Crystal	Symmetry	Theory	Result
RbK2Ag3P2	R-3m	r²SCAN+rVV10	calculated density 4.35 g cm⁻³; decomposition energy (negative if stable) -15 meV per atom; cohesive energy E$_{c}$ 2.81 eV per atom
Magnéli phase V$_{5}$O$_{9}$	P$\bar{1}$	r²SCAN+rVV10	calculated density 4.78 g cm⁻³; decomposition energy (negative if stable) -1 meV per atom; cohesive energy E$_{c}$ 6.31 eV per atom
Al$_{4}$Bi$_{3}$As	P$\bar{4}$3m	r²SCAN+rVV10	calculated density 5.74 g cm⁻³; decomposition energy (negative if stable) 62 meV per atom; cohesive energy E$_{c}$ 3.30 eV per atom
Na$_{2}$Au$_{2}$Sn	C2/c	DFT (r2SCAN)	calculated density 7.89 g cm⁻³; decomposition energy (negative if stable) 11 meV per atom; cohesive energy E$_{c}$ 2.80 eV per atom; density of states at the Fermi level 0.28 per eV per atom
BiGaTeO$_{6}$	P312	DFT (r2SCAN)	calculated density 7.21 g cm⁻³; decomposition energy (negative if stable) -19 meV per atom; cohesive energy E$_{c}$ 4.20 eV per atom
Na$_{6}$OTe$_{2}$	P$\bar{3}$m1	DFT (r2SCAN)	calculated density 3.25 g cm⁻³; decomposition energy (negative if stable) 22 meV per atom; cohesive energy E$_{c}$ 2.72 eV per atom
TlCrTeO$_{6}$	P$\bar{3}$1c	r²SCAN+U	calculated density 7.35 g cm⁻³; decomposition energy (negative if stable) 0 meV per atom
La$_{4}$Fe$_{3}$IrSi$_{4}$	P$\bar{4}$m2	DFT (r2SCAN)	calculated density 6.92 g cm⁻³; decomposition energy (negative if stable) 84 meV per atom; cohesive energy E$_{c}$ 5.22 eV per atom; density of states at the Fermi level 0.77 per eV per atom